[DFT (r2SCAN)] VMnCo3Sn [C2/m, #12]: density = 8.62 g/cm³, energy above competing phases = 12 meV/atom, cohesive energy = 4.37 eV/atom, states at Fermi level = 0.27 per eV per atom
[r²SCAN, for the best-conducting or the mean polarisation] Ni3GaAl4Si [P3m1, #156]: energy of the lowest plasmon for the best-conducting or the mean polarisation = 17.20 eV
[DFT (r2SCAN)] Hg2GeTe4 [I-4]: energy of formation = -0.15 eV/atom
[DFT (r2SCAN)] PdGe [Pm-3m, #221]: least plasma energy over polarisations = 7.93 eV, share of sunlight that a flat surface absorbs = 24 %, plasmonic quality −ε1/ε2 at 800 nm = 1.99, reflectance at 800 nm = 87 %, transmittance of daylight through a film 10 nm thick = 43 %, contrast of the reflectance between polarisations at 800 nm = 0 points
[r²SCAN+rVV10] K2NaBP2 [C2/m, #12]: change of the mean refractive index with pressure = 17.32 10⁻³ per GPa, largest stress-optic coefficient = 102.2 per TPa, largest acousto-optic figure of merit for longitudinal sound = 32.34 10⁻¹⁵ s³/kg, largest Brillouin figure n⁷p²/ρv = 1360.2 10⁻⁹ m² s/kg
[DFT (PBE)] Ca2BeWN4 [I-4, #82]: volume = 13.5 Å³/atom
[DFT (r2SCAN)] SnTaSeS [P3m1]: volume = 22.3 Å³/atom
[DFT (PBE)] LaNi2 [I4/mmm, #139]: energy of formation = -0.28 eV/atom; vs experiment: LaNi2 (phase not stated): formation enthalpy = -59.9 kJ/mol